Simulation summary

trigonal Hf3ZrBi2P2 (P3m1, No. 156) / DFT-PBEsol / ΔH_f -0.9 eV/atom
beta-NaFeO2-type MgSnN2 (100) surface, 5.9-Å-thick slab / DFT (r2SCAN) / surface formation energy 1.7 J/m2
orthorhombic Ta2WPt (Ama2, No. 40) / PET-OMAD-S (machine-learned potential) / bulk elastic modulus 247 GPa
RuNi3Cu2 (P3m1), (11-20) surface, 6.3 Å film / DFT-PBEsol / near-Fermi-level density of states (DOS, window half-width ≈ 0.2 eV) 1.332 states/eV per atom / spin polarization around the Fermi energy -46.69 % / largest on-site spin moment 0.740 Bohr magnetons
hexagonal Ca3N (P63/mcm, No. 193), C atom occupying a N lattice site, substituted fraction x = 1/6 / DFT-PBEsol / substitutional energy 3.3 eV
orthorhombic Hf2ZnC (001) surface (Cmcm, No. 63), 6.7-Å-thick slab / vdW-DF3-opt1 / work function Φ 4.2 eV
Sc4PdZnGa2, (11-20)-oriented slab, ~9 Å slab cut parallel to {110} of the cubic parent structure, with Al occupying the outermost Ga sites / hybrid DFT (HSE06) / work function Φ 3.7 eV
tetragonal MnFeCo2 (I-4m2, No. 119) / DFT-PBEsol (remark: doubtful) / near-Fermi-level density of states (DOS, window half-width ≈ 0.4 eV) 1.181 states/eV per atom / spin polarization around the Fermi energy -20.76 % / Voigt–Reuss–Hill shear modulus 138.7 GPa / modulus of elasticity (Hill average) 337.0 GPa / C11 324.4 GPa / C12 154.6 GPa